Calculated properties

At the PBEsol+DMFT level, tetragonal Nb₅Co (P4/mmm) shows a maximum PM-phase persistent d-shell moment of 0.389 Bohr magnetons, a maximum instantaneous local moment of a d shell of 1.754 Bohr magnetons and a m*/m_band of 1.234.

At the PBEsol+DMFT level, rhombohedral FeCo₂NiSe₆ (R3) shows a maximum PM-phase persistent d-shell moment of 0.629 Bohr magnetons and a maximum instantaneous local moment of a d shell of 1.817 Bohr magnetons.

At the PBEsol+DMFT level, Mo substituting for Zr in Zr2V3Al (R-3m) (25% Mo) shows a maximum PM-phase persistent d-shell moment of 0.408 Bohr magnetons and a maximum instantaneous local moment of a d shell of 1.948 Bohr magnetons.

At the PBEsol+DMFT level, the point defect Mg(V) in L12 VIr₃ (1 of 8 replaced) shows a maximum PM-phase persistent d-shell moment of 0.095 Bohr magnetons and a maximum instantaneous local moment of a d shell of 1.821 Bohr magnetons.

According to PBEsol+DMFT, the point defect Sn(Ga) in cubic NbRhCoGa (F4̄3m) (1 of 8 replaced) has a maximum PM-phase persistent d-shell moment of 1.313 Bohr magnetons and a maximum instantaneous local moment of a d shell of 1.716 Bohr magnetons.

At the PBEsol+DMFT level, Mg3RhPd2Ga3 (P-62m) shows a maximum PM-phase persistent d-shell moment of 0.060 Bohr magnetons and a maximum instantaneous local moment of a d shell of 1.109 Bohr magnetons.

According to PBEsol+DMFT, monoclinic Mn₆Al₁₇CdSi₂ (Cm) has a maximum PM-phase persistent d-shell moment of 0.730 Bohr magnetons and a maximum instantaneous local moment of a d shell of 2.019 Bohr magnetons.

According to PBEsol+DMFT, FeCo3 (I4/mmm) has a maximum PM-phase persistent d-shell moment of 1.706 Bohr magnetons, a maximum instantaneous local moment of a d shell of 2.331 Bohr magnetons and a m*/m_band of 2.616.

According to PBEsol+DMFT, the point defect Ca(Sr) in tetragonal SrFeB (P4/nmm) (1 of 8 replaced) has a maximum PM-phase persistent d-shell moment of 0.562 Bohr magnetons and a maximum instantaneous local moment of a d shell of 1.746 Bohr magnetons.

At the PBEsol+DMFT level, hexagonal Ru₃Co (P6₃/mmc) shows a maximum PM-phase persistent d-shell moment of 0.194 Bohr magnetons, a maximum instantaneous local moment of a d shell of 1.571 Bohr magnetons and a m*/m_band of 1.287.

At the PBEsol+DMFT level, a neutral Ni interstitial in MnNi5P (P4/mmm) (28-atom cell) shows a maximum PM-phase persistent d-shell moment of 3.701 Bohr magnetons and a maximum instantaneous local moment of a d shell of 3.828 Bohr magnetons.

At the PBEsol+DMFT level, a (001)-oriented orthorhombic Fe₂Pd₆Au surface (Fmmm) (11.7 Å thick film) shows a maximum PM-phase persistent d-shell moment of 3.065 Bohr magnetons and a maximum instantaneous local moment of a d shell of 3.143 Bohr magnetons.

At the PBEsol+DMFT level, Pd substituting for Ge in stannite Cu2CdGeSe4 (I-42m) (1 in 5) shows a maximum PM-phase persistent d-shell moment of 0.063 Bohr magnetons and a maximum instantaneous local moment of a d shell of 0.648 Bohr magnetons.

According to PBEsol+DMFT, the (001) surface of RuP3 (P-1) (10.9 Å film) has a maximum PM-phase persistent d-shell moment of 0.077 Bohr magnetons, a maximum instantaneous local moment of a d shell of 1.430 Bohr magnetons and a m*/m_band of 1.060.

According to PBEsol+DMFT, the (001) surface of Ir3Co4 (I4/mmm) (12.2 Å film) has a maximum PM-phase persistent d-shell moment of 1.007 Bohr magnetons, a maximum instantaneous local moment of a d shell of 1.710 Bohr magnetons and a m*/m_band of 2.197.

At the PBEsol+DMFT level, a neutral O vacancy (site 3 of 4) in Hf2TaNbO8 (Cmm2) (24-atom cell) shows a maximum PM-phase persistent d-shell moment of 0.697 Bohr magnetons and a maximum instantaneous local moment of a d shell of 1.567 Bohr magnetons.

At the PBEsol+DMFT level, the point defect Al(Zn)⁰ (next to 2 Al, 2 Mo and 6 Zn) in trigonal Mo₂Zn₉Al₃ (P3̄m1) (42 atoms/cell) shows a maximum PM-phase persistent d-shell moment of 0.087 Bohr magnetons and a maximum instantaneous local moment of a d shell of 1.704 Bohr magnetons.

According to PBEsol+DMFT, tetragonal CsPdC₂N₂Br (I4/mmm) has a maximum PM-phase persistent d-shell moment of 0.000 Bohr magnetons and a maximum instantaneous local moment of a d shell of 0.862 Bohr magnetons.

According to PBEsol+DMFT, the point defect Va(Co)⁰ (site 1 of 4) in trigonal ordered Ta₀.₂₅Nb₀.₇₅Co₂ (P3m1) (36 atoms/cell) has a maximum PM-phase persistent d-shell moment of 0.413 Bohr magnetons and a maximum instantaneous local moment of a d shell of 1.771 Bohr magnetons.

At the PBEsol+DMFT level, the (10-10) surface of Nb2RuCo3 (P63/mmc) (4.1 Å film) shows a maximum PM-phase persistent d-shell moment of 0.501 Bohr magnetons, a maximum instantaneous local moment of a d shell of 1.773 Bohr magnetons and a m*/m_band of 1.524.

According to PBEsol+DMFT, Ir4Co3Ru2 (Imm2) has a maximum PM-phase persistent d-shell moment of 0.304 Bohr magnetons, a maximum instantaneous local moment of a d shell of 1.563 Bohr magnetons and a m*/m_band of 1.325.

According to PBEsol+DMFT, the (11-20) surface of AgMnSe2 (P-3m1) (7.5 Å film) has a maximum PM-phase persistent d-shell moment of 4.051 Bohr magnetons and a maximum instantaneous local moment of a d shell of 4.156 Bohr magnetons.

At the PBEsol+DMFT level, cubic VMn₂Ga (Fm3̄m) shows a maximum PM-phase persistent d-shell moment of 1.679 Bohr magnetons, a maximum instantaneous local moment of a d shell of 2.607 Bohr magnetons and a m*/m_band of 3.272.

According to PBEsol+DMFT, the point defect Mn(Ti) (site 1 of 2) in orthorhombic Ti₃Pt₂PdZn₂Al (Amm2) (x_Mn = 16.7%) has a maximum PM-phase persistent d-shell moment of 3.492 Bohr magnetons and a maximum instantaneous local moment of a d shell of 3.648 Bohr magnetons.

According to PBEsol+DMFT, hexagonal WMo₂SnS₈ (P6̄m2) has a maximum PM-phase persistent d-shell moment of 0.000 Bohr magnetons and a maximum instantaneous local moment of a d shell of 1.739 Bohr magnetons.

At the PBEsol+DMFT level, rhombohedral Fe₄Co₃Ni (R3̄m) shows a maximum PM-phase persistent d-shell moment of 2.450 Bohr magnetons and a maximum instantaneous local moment of a d shell of 2.700 Bohr magnetons.

According to PBEsol+DMFT, orthorhombic MnFeB₂ (Pmc2₁) has a maximum PM-phase persistent d-shell moment of 1.145 Bohr magnetons, a maximum instantaneous local moment of a d shell of 2.176 Bohr magnetons and a m*/m_band of 2.505.

According to PBEsol+DMFT, the point defect Ag(Rh) in trigonal RhCu₂ (P3̄m1) (1 of 9 replaced) has a maximum PM-phase persistent d-shell moment of 0.173 Bohr magnetons and a maximum instantaneous local moment of a d shell of 1.230 Bohr magnetons.

According to PBEsol+DMFT, the point defect Va(B)⁰ in tetragonal ScMnFeB₂ (I4̄m2) (25 atoms/cell) has a maximum PM-phase persistent d-shell moment of 1.428 Bohr magnetons and a maximum instantaneous local moment of a d shell of 2.361 Bohr magnetons.

According to PBEsol+DMFT, the point defect Co(Al) in orthorhombic YAlO₃ (Pnma) (1 of 8 replaced) has a maximum PM-phase persistent d-shell moment of 3.685 Bohr magnetons and a maximum instantaneous local moment of a d shell of 3.722 Bohr magnetons.

According to PBEsol+DMFT, CoNi4Ag3 (Cmmm) has a maximum PM-phase persistent d-shell moment of 1.595 Bohr magnetons and a maximum instantaneous local moment of a d shell of 1.841 Bohr magnetons.

According to PBEsol+DMFT, the point defect In(V) in K2NiF4-type Sr₂VO₄ (1 of 5 replaced) has a maximum PM-phase persistent d-shell moment of 0.616 Bohr magnetons and a maximum instantaneous local moment of a d shell of 1.518 Bohr magnetons.